tetragonal (P42/nmc) HfO2 with Y on 12.5% of the cation sites and Mo on 6.25% of the cation sites, stress-free, one quasi-random Hf26Y4Mo2O64 cell
functional: r²SCAN+rVV10
remark: the tetragonal cell is distorted, and is tetragonal only on average
mean Z* of Y: 4.00 e
mean Z* of Hf: 5.30 e
mean Z* of Mo: 6.08 e
mean Z* of O: -2.60 e

tetragonal (P42/nmc) ZrO2 with Y on 3.12% of the cation sites and H on 1.56% of the anion sites, stress-free, one quasi-random Zr31YO63H cell
functional: r²SCAN+rVV10
mean Z* of Y: 3.91 e
mean Z* of Zr: 5.44 e
mean Z* of O: -2.72 e
mean Z* of H: -0.96 e

vacancy-compensated Y-doped HfO₂ (monoclinic, P21/c) with 12.5% Y on cation sites and 3.12% vacancies on O sites, clamped to the polar phase's (001) plane at +2% biaxial strain, in its own lowest orientation, one quasi-random Hf28Y4O62 cell
functional: r²SCAN+rVV10
mean Z* of Y: 3.91 e
mean Z* of Hf: 5.07 e
mean Z* of O: -2.54 e